Simulation summary

r2SCAN meta-GGA predicts that an In atom (bonded to 5 O; to 6 O without the defect; 2.46 Å from the defect) at an O vacancy with one H 3.6 Å away (charge -1; as H on metal; the missing O was bonded to 2 In, 1 Ga and 1 Zn; the metals nearest to the vacant site are Zn at 1.8 Å, In at 1.8 Å, Zn at 2.5 Å, In at 2.7 Å and In at 3.5 Å) in In-Ga-Zn oxide (amorphous, 4:1:1 metal atomic ratio) (remark: not checked against measurements; a learned potential made the glass; it may ionize in a larger cell; metals trap two of the electrons, and in HSE06 such forms are almost never as stable as charge +1; without the cell's charged background, about 0.2 eV higher per unit of positive charge; with the core hole its sign may differ) has an initial-state ΔBE(In 1s) vs. the In mean in the defect-free film of -0.18 eV and an initial-state In 1s core-level shift (CLS) from the same atom's binding energy in the pristine structure of -0.01 eV.

HSE06-D3(BJ)//r²SCAN+rVV10 gives the reaction C2H5* + H* → C2H6(g) (recombinative desorption) at a threefold atom at the trench's edge and the dimer atom that it bears (In-C2H5 and As-H) on β2(2×4) reconstruction of otherwise bare InAs(001) (2.96 nm² slab cell) (remark: not checked against measurements) a ΔE_rxn (separated products) of -0.19 eV, a pre-desorption reaction energy (to adsorbed products) of -0.56 eV and an energy required to desorb the gaseous product of 0.37 eV.